Relaxed structures from a DFT study of Sb on Ga's site in GaSb (F-43m)

They can include metastable forms and reference structures, such as a clean host or a free molecule. Learned potentials proposed many of the starting structures, and made any amorphous part.

A periodic cell (Ga127Sb129, charge +2), relaxed in DD-r2SCAN (6.5% exact exchange):
256
Lattice="-12.2437 12.2437 12.2437 12.2437 -12.2437 12.2437 12.2437 12.2437 -12.2437" pbc="T T T"
Sb 10.713 10.715 -10.712
Ga 9.184 9.19 -9.179
Ga 9.184 15.297 -9.186
Sb 10.716 7.66 -7.652
Sb 7.652 10.716 -7.652
Sb 10.713 13.772 -7.653
Sb 7.654 16.823 -7.65
Ga 9.198 6.141 -6.106
Ga 15.31 6.125 -6.12
Ga 6.125 9.19 -6.12
Ga 12.247 9.189 -6.12
Ga 9.182 12.246 -6.122
Ga 6.118 15.297 -6.12
Sb 4.581 4.604 -4.579
Sb 10.718 4.597 -4.586
Sb 7.652 7.66 -4.588
Sb 13.774 7.652 -4.593
Sb 4.592 10.715 -4.591
Sb 10.711 10.713 -4.593
Sb 7.651 13.772 -4.591
Sb 4.59 16.827 -4.588
Ga 15.31 3.062 -3.057
Ga 6.131 6.131 -3.052
Ga 12.249 6.128 -3.055
Ga 3.066 9.181 -3.065
Ga 9.184 9.189 -3.057
Ga 6.121 12.244 -3.061
Ga 3.059 15.298 -3.057
Ga 9.176 15.306 -3.065
Ga 6.112 18.356 -3.052
Ga 3.062 3.059 -3.049
Ga 9.198 3.077 -3.041
Ga 3.045 21.411 -3.041
Sb 4.589 1.532 -1.518
Sb 10.716 1.531 -1.523
Sb 16.835 1.528 -1.53
Sb 22.955 1.53 -1.529
Sb 1.53 4.591 -1.528
Sb 7.652 4.595 -1.523
Sb 13.773 4.589 -1.53
Sb 19.896 4.584 -1.534
Sb 16.825 7.64 -1.543
Sb 4.591 7.654 -1.529
Sb 10.71 7.652 -1.53
Sb 1.537 10.713 -1.534
Sb 7.65 10.714 -1.53
Sb 13.761 10.703 -1.543
Sb 4.593 13.773 -1.53
Sb 10.705 13.774 -1.534
Sb 1.532 16.835 -1.53
Sb 7.651 16.833 -1.529
Sb 4.59 19.892 -1.523
Sb 1.526 22.956 -1.523
Ga 3.058 -0.004 0.008
Ga 9.184 0.003 0.008
Ga 15.304 0.002 0.001
Ga 21.425 -0.003 0.001
Ga 0.003 3.055 -0.001
Ga 6.125 3.063 0.008
Ga 12.247 3.062 0.006
Ga 18.368 3.053 -0.002
Ga 3.066 6.118 -0.001
Ga 9.184 6.125 0.006
Ga 15.306 6.11 0.002
Ga 0.019 9.167 -0.016
Ga 6.124 9.183 0.001
Ga 12.231 9.185 0.002
Ga 3.068 12.24 -0.002
Ga 9.174 12.247 -0.002
Ga 0.011 15.302 0.002
Ga 6.119 15.304 0.001
Ga 3.059 18.362 0.006
Ga -0.004 21.425 0.006
Sb 4.59 -1.531 1.534
Sb 10.713 -1.53 1.532
Sb 16.834 -1.527 1.53
Sb 1.53 1.529 1.532
Sb 7.652 1.531 1.534
Sb 13.773 1.528 1.531
Sb 19.896 1.527 1.53
Sb -1.527 4.584 1.53
Sb 4.592 4.591 1.532
Sb 10.711 4.59 1.531
Sb 16.832 4.579 1.529
Sb 1.537 7.649 1.53
Sb 13.761 7.64 1.521
Sb 7.65 7.652 1.531
Sb -1.499 10.71 1.527
Sb 4.594 10.713 1.53
Sb 10.701 10.711 1.529
Sb 1.542 13.776 1.529
Sb 7.648 13.774 1.53
Sb -1.519 16.848 1.521
Sb 4.593 16.835 1.531
Sb 1.531 19.898 1.531
Ga 3.061 -3.061 3.063
Ga 9.182 -3.061 3.059
Ga 15.302 -3.053 3.058
Ga -0.001 0 3.061
Ga 6.121 0 3.061
Ga 12.243 0 3.061
Ga 18.365 0 3.061
Ga 3.061 3.06 3.059
Ga 9.182 3.06 3.063
Ga 15.302 3.053 3.065
Ga 0.008 6.113 3.051
Ga 6.121 6.122 3.061
Ga 12.234 6.113 3.071
Ga 18.365 6.094 3.061
Ga 15.254 9.133 3.116
Ga 3.068 9.18 3.057
Ga 9.174 9.181 3.065
Ga 0.027 12.244 3.061
Ga 6.121 12.244 3.061
Ga 12.215 12.244 3.061
Ga 3.068 15.307 3.065
Ga 9.174 15.307 3.058
Ga -3.012 15.354 3.116
Ga 0.008 18.374 3.071
Sb 4.592 -4.592 4.59
Sb 10.711 -4.59 4.591
Sb 16.832 -4.58 4.594
Sb 1.53 -1.53 4.59
Sb 7.652 -1.531 4.588
Sb 13.773 -1.529 4.591
Sb 4.59 1.531 4.588
Sb 10.713 1.529 4.59
Sb 16.834 1.527 4.592
Sb 1.531 4.59 4.591
Sb 7.651 4.591 4.59
Sb 13.77 4.584 4.592
Sb -1.519 7.64 4.601
Sb 10.705 7.649 4.592
Sb 16.831 7.621 4.595
Sb 4.593 7.652 4.591
Sb 1.542 10.711 4.594
Sb 7.648 10.713 4.592
Sb 13.742 10.71 4.595
Sb -1.499 13.778 4.595
Sb 4.594 13.774 4.592
Sb 10.701 13.776 4.594
Sb 1.537 16.839 4.592
Sb 7.65 16.835 4.591
Sb -4.588 16.867 4.595
Sb -4.483 10.604 4.701
Ga 15.306 -6.11 6.12
Ga 6.125 -3.063 6.114
Ga 12.247 -3.063 6.116
Ga 3.058 0.003 6.114
Ga 9.184 -0.004 6.114
Ga 15.304 -0.003 6.121
Ga -0.004 3.062 6.116
Ga 6.118 3.063 6.114
Ga 12.239 3.055 6.123
Ga -3.064 6.11 6.12
Ga 3.059 6.125 6.116
Ga 9.176 6.118 6.123
Ga 15.288 6.102 6.138
Ga 0.011 9.185 6.12
Ga 6.119 9.183 6.121
Ga 12.223 9.167 6.138
Ga 3.068 12.247 6.124
Ga 9.174 12.24 6.124
Ga 0.019 15.32 6.138
Ga 6.124 15.304 6.121
Ga -3.012 12.299 6.172
Ga -6.067 15.354 6.172
Sb 7.652 -4.595 7.645
Sb 4.589 -1.533 7.64
Sb 10.716 -1.531 7.645
Sb 1.526 1.531 7.645
Sb 7.654 1.532 7.64
Sb 4.59 4.595 7.645
Sb 10.71 -7.652 7.652
Sb 13.773 -4.589 7.652
Sb 13.775 1.53 7.651
Sb -1.531 4.589 7.652
Sb 10.713 4.591 7.65
Sb -4.582 7.64 7.665
Sb 13.768 7.647 7.658
Sb 1.532 7.652 7.652
Sb 7.651 7.654 7.651
Sb -7.657 10.71 7.684
Sb -1.519 10.703 7.665
Sb 4.593 10.714 7.652
Sb 10.705 10.713 7.656
Sb -4.588 13.778 7.684
Sb 1.537 13.775 7.656
Sb 7.65 13.773 7.653
Sb 4.591 16.833 7.651
Ga 6.131 -6.131 9.174
Ga 12.249 -6.128 9.177
Ga 3.062 -3.059 9.171
Ga 9.198 -3.077 9.163
Ga -0.01 0.009 9.174
Ga 6.121 0 9.155
Ga 12.252 -0.01 9.174
Ga 3.044 3.077 9.163
Ga 9.18 3.059 9.171
Ga -0.007 6.128 9.177
Ga 6.112 6.131 9.174
Ga 12.237 6.115 9.189
Ga -3.064 9.185 9.195
Ga 3.059 9.189 9.179
Ga 9.176 9.181 9.187
Ga -6.123 12.244 9.211
Ga 6.121 12.244 9.183
Ga 12.234 12.234 9.192
Ga 0.008 12.253 9.192
Ga 9.184 15.298 9.179
Sb 10.718 -4.597 10.708
Sb 7.655 -1.534 10.682
Sb 4.587 1.534 10.682
Sb 10.725 1.54 10.701
Sb 1.524 4.597 10.708
Sb 7.662 4.604 10.701
Sb -1.531 7.652 10.716
Sb 4.59 7.66 10.71
Sb 10.713 7.654 10.713
Sb -4.59 10.711 10.725
Sb 1.531 10.713 10.715
Sb 7.651 10.715 10.713
Ga 9.198 -6.142 12.228
Ga 6.176 -3.111 12.194
Ga 9.232 -0.055 12.194
Ga 3.011 0.055 12.194
Ga -0.02 3.077 12.228
Ga 6.066 3.111 12.194
Ga -3.068 6.125 12.242
Ga 3.045 6.141 12.228
Ga 9.18 6.134 12.246
Ga -0.004 9.189 12.242
Ga 6.118 9.19 12.242
Ga -6.126 9.18 12.251
Sb 4.481 -1.64 13.665
Sb 7.761 1.64 13.665
Sb 7.655 -4.623 13.771
Sb 1.498 1.534 13.771
Sb -1.539 4.595 13.774
Sb 4.587 4.623 13.771
Sb -4.593 7.652 13.776
Sb 1.526 7.66 13.774
Sb 7.654 7.664 13.772
Ga 9.232 -3.111 15.25
Ga 3.01 3.111 15.25
Sb 6.121 0 15.305
Ga -6.122 6.122 15.305
Ga -0.01 6.131 15.295
Ga 6.121 6.15 15.305
Sb 1.517 4.604 16.845
Sb 4.481 1.64 16.945
Ga 6.066 -3.111 18.415
Ga 3.01 -0.055 18.415
Ga -0.013 3.059 18.364
Ga -3.06 6.118 18.36
Sb 1.517 1.54 19.909

A periodic cell (Ga127Sb129, charge +1, net moment 1 μB), relaxed in DD-r2SCAN (6.5% exact exchange):
256
Lattice="-12.2437 12.2437 12.2437 12.2437 -12.2437 12.2437 12.2437 12.2437 -12.2437" pbc="T T T"
Sb 10.712 10.714 -10.712
Ga 9.184 9.187 -9.18
Ga 9.184 15.3 -9.184
Sb 10.715 7.657 -7.652
Sb 7.654 16.828 -7.65
Ga 9.191 6.134 -6.113
Ga 15.308 6.123 -6.122
Ga 6.123 9.187 -6.12
Ga 12.244 9.187 -6.122
Ga 9.177 12.245 -6.127
Ga 6.119 15.3 -6.12
Sb 4.584 4.615 -4.568
Sb 10.715 4.594 -4.588
Sb 7.652 7.657 -4.588
Sb 13.773 7.651 -4.594
Sb 4.592 10.714 -4.591
Sb 10.704 10.713 -4.599
Sb 7.651 13.773 -4.591
Sb 4.591 16.83 -4.588
Ga 3.06 3.061 -3.052
Ga 15.308 3.061 -3.059
Ga 12.246 6.125 -3.057
Ga 18.37 6.105 -3.077
Ga 3.064 9.183 -3.062
Ga 9.182 9.187 -3.059
Ga 6.121 12.244 -3.061
Ga 12.227 12.249 -3.077
Ga 3.061 15.301 -3.06
Ga 9.178 15.304 -3.062
Ga 9.191 3.07 -3.049
Ga 6.126 6.138 -3.044
Ga 6.116 18.349 -3.044
Ga 3.051 21.417 -3.049
Sb 16.828 7.629 -1.553
Sb 13.75 10.707 -1.553
Sb 4.589 1.532 -1.523
Sb 10.716 1.53 -1.526
Sb 16.835 1.529 -1.53
Sb 22.948 1.53 -1.522
Sb 1.529 4.592 -1.527
Sb 7.652 4.594 -1.526
Sb 13.773 4.588 -1.531
Sb 19.895 4.587 -1.533
Sb 4.591 7.661 -1.522
Sb 10.709 7.651 -1.531
Sb 1.534 10.713 -1.533
Sb 7.651 10.714 -1.53
Sb 4.592 13.773 -1.53
Sb 10.708 13.774 -1.533
Sb 1.533 16.836 -1.531
Sb 7.652 16.827 -1.522
Sb 4.591 19.893 -1.526
Sb 1.527 22.957 -1.526
Ga 3.059 -0.002 0.004
Ga 9.184 0.002 0.005
Ga 15.309 0.002 0.005
Ga 21.421 -0.002 0.005
Ga 0 3.057 0.001
Ga 6.123 3.063 0.005
Ga 12.244 3.061 0.004
Ga 18.367 3.057 -0.001
Ga 3.064 6.121 0.001
Ga 9.182 6.123 0.004
Ga 15.304 6.113 0
Ga 0.011 9.174 -0.009
Ga 6.123 9.188 0.005
Ga 12.234 9.183 0
Ga 3.064 12.242 -0.001
Ga 9.178 12.246 -0.001
Ga 0.008 15.305 0
Ga 6.12 15.3 0.005
Ga 3.061 18.364 0.004
Ga -0.002 21.427 0.004
Sb 4.593 -1.528 1.532
Sb 10.713 -1.53 1.532
Sb 16.837 -1.53 1.533
Sb 1.53 1.53 1.532
Sb 7.65 1.528 1.532
Sb 13.774 1.529 1.532
Sb 19.893 1.53 1.533
Sb -1.528 4.587 1.531
Sb 4.592 4.591 1.532
Sb 10.704 4.583 1.531
Sb 16.833 4.584 1.529
Sb 1.534 7.649 1.531
Sb 13.75 7.629 1.524
Sb 7.651 7.652 1.532
Sb -1.512 10.712 1.529
Sb 4.592 10.715 1.533
Sb 10.705 10.711 1.529
Sb 1.537 13.776 1.529
Sb 7.651 13.772 1.533
Sb 4.592 16.835 1.532
Sb -1.508 16.858 1.524
Sb 1.538 19.904 1.531
Ga -3.01 9.132 3.029
Ga 3.065 -3.056 3.063
Ga 9.177 -3.056 3.06
Ga 15.302 -3.057 3.059
Ga -0.001 0 3.061
Ga 6.121 0 3.061
Ga 12.243 0 3.061
Ga 18.365 0 3.061
Ga 3.065 3.056 3.06
Ga 9.177 3.056 3.063
Ga 15.302 3.057 3.063
Ga 0.016 6.105 3.056
Ga 6.121 6.122 3.061
Ga 12.227 6.105 3.066
Ga 18.365 6.103 3.061
Ga 15.253 9.132 3.093
Ga 3.064 9.181 3.059
Ga 9.178 9.181 3.063
Ga 0.018 12.244 3.061
Ga 6.121 12.244 3.061
Ga 12.225 12.244 3.061
Ga 3.065 15.306 3.063
Ga 9.178 15.306 3.059
Ga -3.01 15.356 3.093
Ga 0.016 18.382 3.066
Sb 4.592 -4.591 4.591
Sb 10.704 -4.583 4.592
Sb 16.833 -4.584 4.594
Sb 1.53 -1.53 4.591
Sb 7.65 -1.528 4.591
Sb 13.774 -1.529 4.591
Sb 19.893 -1.53 4.59
Sb -1.531 1.529 4.591
Sb 4.593 1.528 4.591
Sb 10.712 1.53 4.591
Sb 16.837 1.53 4.59
Sb 1.538 4.583 4.592
Sb 7.651 4.591 4.591
Sb 13.771 4.587 4.592
Sb -1.508 7.629 4.598
Sb 10.708 7.649 4.592
Sb 16.833 7.633 4.593
Sb 4.592 7.652 4.591
Sb 1.537 10.711 4.594
Sb 7.651 10.715 4.59
Sb 13.754 10.712 4.593
Sb -1.512 13.776 4.593
Sb 4.592 13.772 4.59
Sb 10.705 13.776 4.594
Sb 1.534 16.838 4.592
Sb -4.59 16.854 4.593
Sb -4.452 10.573 4.731
Ga 15.304 -6.113 6.122
Ga 6.123 -3.063 6.118
Ga 12.244 -3.061 6.118
Ga 3.059 0.002 6.118
Ga 9.184 -0.002 6.118
Ga 15.309 -0.002 6.117
Ga -0.002 3.061 6.118
Ga 6.119 3.063 6.118
Ga 12.242 3.057 6.122
Ga -3.061 6.113 6.122
Ga 3.061 6.123 6.118
Ga 9.178 6.121 6.122
Ga 15.295 6.11 6.131
Ga 0.008 9.183 6.122
Ga 6.12 9.188 6.117
Ga 12.231 9.174 6.131
Ga 3.064 12.246 6.124
Ga 9.178 12.242 6.124
Ga 0.011 15.314 6.131
Ga 6.123 15.3 6.117
Ga -6.154 9.132 6.173
Ga -3.011 12.275 6.173
Ga -6.091 15.356 6.173
Sb 7.652 -4.594 7.648
Sb 4.589 -1.532 7.645
Sb 10.715 -1.53 7.648
Sb 1.527 1.53 7.648
Sb 7.654 1.532 7.645
Sb 13.782 1.53 7.644
Sb 4.591 4.594 7.648
Sb 10.714 4.592 7.649
Sb 7.652 7.661 7.644
Sb 4.591 16.827 7.644
Sb 10.709 -7.651 7.654
Sb 13.773 -4.588 7.654
Sb -1.53 4.588 7.654
Sb -4.585 7.629 7.676
Sb 13.771 7.65 7.655
Sb 1.533 7.651 7.654
Sb -7.655 10.712 7.672
Sb -1.508 10.707 7.676
Sb 4.592 10.714 7.653
Sb 10.708 10.713 7.655
Sb -4.59 13.776 7.672
Sb 1.534 13.774 7.655
Sb 7.651 13.773 7.653
Ga 12.246 -6.125 9.18
Ga 3.06 -3.061 9.174
Ga 9.191 -3.07 9.171
Ga 6.121 0 9.165
Ga 12.26 -0.005 9.167
Ga 3.051 3.07 9.171
Ga 9.182 3.061 9.174
Ga -0.004 6.125 9.18
Ga 6.116 6.138 9.167
Ga 12.24 6.119 9.186
Ga -3.061 9.183 9.192
Ga 3.061 9.187 9.182
Ga 9.178 9.183 9.184
Ga -6.122 12.244 9.202
Ga 0.016 12.249 9.199
Ga 6.121 12.244 9.183
Ga 12.227 12.239 9.2
Ga 9.182 15.301 9.182
Sb 10.715 -4.594 10.711
Sb 7.653 -1.532 10.694
Sb 4.589 1.532 10.694
Sb 10.736 1.537 10.69
Sb 1.527 4.594 10.711
Sb 7.658 4.615 10.69
Sb -1.53 7.651 10.717
Sb 4.591 7.657 10.711
Sb 10.714 7.656 10.713
Sb -4.59 10.711 10.721
Sb 1.538 10.713 10.722
Sb 7.651 10.714 10.714
Ga 9.191 -6.134 12.235
Ga 6.153 -3.112 12.193
Ga 3.009 0.032 12.193
Ga 9.233 -0.032 12.193
Ga -0.012 3.07 12.235
Ga 6.089 3.112 12.193
Ga -3.065 6.123 12.244
Ga 3.051 6.134 12.235
Ga 9.182 6.131 12.244
Ga -6.124 9.181 12.248
Ga -0.002 9.187 12.244
Ga 6.119 9.187 12.242
Sb 4.451 -1.67 13.635
Sb 7.792 1.67 13.634
Sb 7.653 -4.611 13.773
Sb 1.511 1.532 13.773
Sb -1.536 4.594 13.775
Sb 4.589 4.611 13.773
Sb -4.593 7.652 13.776
Sb 1.527 7.657 13.775
Sb 7.654 7.66 13.773
Sb 6.121 0.001 15.305
Ga 3.009 3.112 15.273
Ga -6.122 6.122 15.305
Ga -0.017 6.138 15.3
Ga 6.121 6.14 15.305
Sb -4.593 4.591 16.835
Sb 1.506 4.615 16.842
Sb 4.45 1.671 16.976
Ga 3.009 -0.032 18.417
Ga -0.009 3.061 18.366
Ga -3.062 6.121 18.362
Sb 1.506 1.537 19.92

A periodic cell (Ga127Sb129), relaxed in DD-r2SCAN (6.5% exact exchange):
256
Lattice="-12.2437 12.2437 12.2437 12.2437 -12.2437 12.2437 12.2437 12.2437 -12.2437" pbc="T T T"
Sb 10.712 10.714 -10.712
Ga 9.184 9.184 -9.182
Sb 10.715 7.655 -7.652
Ga 9.186 6.128 -6.118
Ga 15.306 6.121 -6.123
Ga 6.122 9.184 -6.12
Ga 12.242 9.185 -6.123
Ga 9.173 12.244 -6.13
Ga 6.12 15.303 -6.12
Sb 4.587 4.622 -4.56
Sb 10.713 4.592 -4.591
Sb 7.651 7.655 -4.589
Sb 13.772 7.651 -4.595
Sb 4.592 10.714 -4.591
Sb 10.699 10.714 -4.605
Sb 7.651 13.774 -4.591
Sb 4.591 16.833 -4.589
Ga 3.059 3.063 -3.055
Ga 9.186 3.065 -3.055
Ga 15.306 3.06 -3.062
Ga 21.425 3.059 -3.06
Ga 12.244 6.123 -3.06
Ga 18.366 6.1 -3.082
Ga 3.063 9.184 -3.06
Ga 9.181 9.185 -3.062
Ga 15.302 9.181 -3.066
Ga 6.121 12.244 -3.061
Ga 12.221 12.245 -3.082
Ga 3.062 15.302 -3.062
Ga 9.18 15.303 -3.06
Ga 3.057 21.423 -3.055
Ga 6.123 6.144 -3.039
Ga 6.12 18.344 -3.039
Sb 16.831 7.622 -1.561
Sb 13.743 10.709 -1.561
Sb 4.589 1.533 -1.526
Sb 10.715 1.53 -1.528
Sb 16.835 1.53 -1.53
Sb 22.943 1.53 -1.517
Sb 1.528 4.593 -1.526
Sb 7.651 4.594 -1.528
Sb 13.772 4.587 -1.532
Sb 19.895 4.589 -1.533
Sb 4.591 7.666 -1.517
Sb 10.709 7.651 -1.532
Sb 1.532 10.714 -1.533
Sb 7.651 10.714 -1.53
Sb 4.591 13.774 -1.53
Sb 10.71 13.774 -1.533
Sb 1.534 16.837 -1.532
Sb 7.651 16.822 -1.517
Sb 4.591 19.894 -1.528
Sb 1.527 22.957 -1.528
Ga 3.059 -0.001 0.002
Ga 9.184 0.001 0.002
Ga 15.313 0.001 0.009
Ga 21.417 -0.001 0.009
Ga -0.002 3.059 0.002
Ga 6.122 3.063 0.002
Ga 12.242 3.06 0.003
Ga 18.366 3.059 -0.001
Ga 3.063 6.123 0.002
Ga 9.181 6.121 0.003
Ga 15.302 6.117 -0.001
Ga 0.005 9.179 -0.003
Ga 6.122 9.192 0.009
Ga 12.238 9.181 -0.001
Ga 3.062 12.243 -0.001
Ga 9.181 12.245 -0.001
Ga 0.005 15.306 -0.001
Ga 6.121 15.296 0.009
Ga 3.062 18.367 0.003
Ga 0 21.428 0.003
Sb 4.596 -1.526 1.529
Sb 10.712 -1.53 1.531
Sb 16.839 -1.532 1.535
Sb 1.53 1.53 1.531
Sb 7.647 1.526 1.529
Sb 13.774 1.53 1.531
Sb 19.891 1.532 1.535
Sb -1.529 4.589 1.531
Sb 4.592 4.591 1.531
Sb 10.699 4.578 1.531
Sb 16.832 4.587 1.529
Sb 1.532 7.65 1.531
Sb 13.743 7.622 1.527
Sb 7.651 7.653 1.531
Sb -1.521 10.714 1.531
Sb 4.589 10.718 1.535
Sb 10.709 10.711 1.529
Sb 1.534 13.776 1.529
Sb 7.653 13.77 1.535
Sb 4.591 16.835 1.531
Sb -1.5 16.866 1.527
Sb 1.543 19.91 1.531
Ga -3.01 9.132 3.048
Ga 3.069 -3.052 3.062
Ga 9.173 -3.052 3.061
Ga 15.302 -3.059 3.06
Ga -0.001 0 3.061
Ga 6.121 0 3.061
Ga 12.243 0 3.061
Ga 18.365 0 3.061
Ga -3.06 3.059 3.06
Ga 3.069 3.052 3.061
Ga 9.173 3.052 3.062
Ga 15.302 3.06 3.062
Ga 0.021 6.1 3.06
Ga 6.121 6.122 3.061
Ga 12.221 6.1 3.062
Ga 18.365 6.11 3.061
Ga 15.253 9.132 3.074
Ga 3.062 9.181 3.06
Ga 9.181 9.181 3.062
Ga 0.011 12.244 3.061
Ga 6.121 12.244 3.061
Ga 12.232 12.244 3.061
Ga 3.062 15.306 3.062
Ga -3.011 15.355 3.074
Ga 0.021 18.387 3.062
Sb 4.592 -4.591 4.591
Sb 10.699 -4.578 4.591
Sb 16.832 -4.587 4.594
Sb 1.53 -1.53 4.591
Sb 7.647 -1.526 4.593
Sb 13.774 -1.53 4.591
Sb 19.891 -1.532 4.587
Sb -1.531 1.53 4.591
Sb 4.596 1.526 4.593
Sb 10.712 1.53 4.591
Sb 16.839 1.532 4.587
Sb -4.59 4.587 4.594
Sb 1.544 4.578 4.591
Sb 7.651 4.591 4.591
Sb 13.771 4.589 4.591
Sb -1.5 7.621 4.596
Sb 10.71 7.65 4.591
Sb 16.835 7.643 4.591
Sb 4.591 7.653 4.591
Sb 1.534 10.711 4.594
Sb 7.653 10.718 4.587
Sb 13.764 10.714 4.591
Sb -1.521 13.774 4.591
Sb 4.589 13.77 4.587
Sb -4.592 16.845 4.591
Sb 1.532 16.838 4.591
Sb -4.432 10.553 4.752
Ga 9.181 -6.121 6.12
Ga 15.302 -6.117 6.124
Ga 6.122 -3.063 6.121
Ga 12.242 -3.06 6.12
Ga 3.059 0.001 6.121
Ga 9.184 -0.001 6.121
Ga 15.313 -0.001 6.113
Ga 0 3.06 6.12
Ga 6.12 3.063 6.121
Ga 12.244 3.059 6.121
Ga -3.06 6.117 6.124
Ga 3.062 6.121 6.12
Ga 9.18 6.123 6.121
Ga 15.3 6.116 6.126
Ga 0.005 9.181 6.124
Ga 6.121 9.192 6.113
Ga 12.237 9.179 6.126
Ga 3.062 12.245 6.124
Ga 9.181 12.243 6.124
Ga 0.005 15.308 6.126
Ga 6.122 15.296 6.113
Ga -6.135 9.132 6.173
Ga -3.01 12.257 6.173
Ga -6.109 15.356 6.173
Sb 4.589 -1.533 7.649
Sb 7.654 1.533 7.649
Sb 13.787 1.53 7.639
Sb 10.714 4.593 7.649
Sb 7.651 7.666 7.639
Sb 4.591 16.822 7.639
Sb 10.709 -7.651 7.654
Sb 7.651 -4.594 7.65
Sb 13.772 -4.587 7.654
Sb 10.715 -1.53 7.65
Sb 1.527 1.53 7.65
Sb -1.53 4.587 7.654
Sb 4.591 4.594 7.65
Sb -4.588 7.622 7.683
Sb 1.534 7.651 7.654
Sb 13.773 7.652 7.653
Sb -7.653 10.714 7.662
Sb -1.5 10.709 7.683
Sb 4.591 10.714 7.652
Sb 10.71 10.714 7.655
Sb -4.592 13.774 7.662
Sb 1.532 13.774 7.655
Sb 7.651 13.774 7.652
Ga 12.244 -6.123 9.182
Ga 9.186 -3.065 9.177
Ga 6.121 0 9.171
Ga 12.265 -0.001 9.161
Ga 3.057 3.065 9.177
Ga 9.184 3.063 9.178
Ga -0.001 6.123 9.182
Ga 6.12 6.144 9.161
Ga 12.242 6.121 9.184
Ga -3.06 9.181 9.188
Ga 3.062 9.185 9.184
Ga 9.18 9.184 9.182
Ga -6.122 12.244 9.195
Ga 0.021 12.245 9.205
Ga 6.121 12.244 9.183
Ga 12.221 12.243 9.205
Sb 10.713 -4.592 10.713
Sb 7.652 -1.53 10.704
Sb 4.591 1.53 10.704
Sb 10.743 1.534 10.683
Sb 1.529 4.592 10.713
Sb 7.656 4.622 10.683
Sb -1.53 7.651 10.718
Sb 4.591 7.655 10.711
Sb 10.714 7.656 10.712
Sb -4.59 10.711 10.717
Sb 1.543 10.714 10.727
Sb 7.651 10.714 10.714
Ga 9.186 -6.128 12.24
Ga 6.134 -3.112 12.193
Ga 3.01 0.013 12.193
Ga 9.233 -0.013 12.193
Ga -0.007 3.065 12.24
Ga 6.108 3.112 12.193
Ga -3.064 6.121 12.245
Ga 3.057 6.128 12.24
Ga 9.184 6.127 12.242
Ga -6.123 9.181 12.245
Ga 0 9.185 12.245
Ga 6.12 9.184 12.242
Sb 4.431 -1.69 13.615
Sb 7.811 1.69 13.615
Sb 7.652 -4.601 13.775
Sb 1.52 1.53 13.775
Sb -1.533 4.594 13.775
Sb 4.591 4.601 13.775
Sb -4.593 7.653 13.775
Sb 1.527 7.655 13.775
Sb 7.654 7.656 13.772
Sb 6.121 0 15.305
Ga -3.063 3.063 15.304
Ga 3.009 3.112 15.292
Ga -6.122 6.122 15.305
Ga -0.022 6.144 15.304
Ga 6.121 6.133 15.305
Sb -1.535 1.533 16.837
Sb -4.593 4.591 16.835
Sb 1.499 4.622 16.839
Sb 4.431 1.691 16.995
Ga 3.009 -0.013 18.417
Ga -0.006 3.063 18.368
Sb 1.499 1.535 19.927
